Calculated properties

(11-20)-oriented trigonal TiVMo2N4 surface [P3m1], film thickness 7.0 Å by AM05 → vacuum work function 3.5 eV
hexagonal niobium disulfide (NbS2) [P-6m2], nanosheet, 2-layer stack by HSEsol → vacuum work function 6.4 eV
(010)-oriented monoclinic CaMg3Zn surface [P21/m], film thickness 8.5 Å by vdW-DF-cx → vacuum work function 2.7 eV
MoPt5, (010)-cut slab, roughly 12 Å in thickness, outermost Pt sites occupied by Au by LDA → vacuum work function 5.7 eV
BaMgAu2Zn, (100)-cut slab, roughly 9 Å in thickness, outermost Au sites occupied by Ag by HISS → vacuum work function 3.3 eV
VCuAl, (001)-cut slab, roughly 8 Å in thickness, outermost Cu sites occupied by Au by rev-vdW-DF2+SOC → vacuum work function 5.2 eV
MgLaSc2Pd4 [R-3m], (11-20) surface, 4.6 Å film by HSE06 → vacuum work function 3.1 eV
(101)-oriented monoclinic Ba5Mg4In4 surface [C2/m], film thickness 14.1 Å by r²SCAN+SOC → vacuum work function 2.5 eV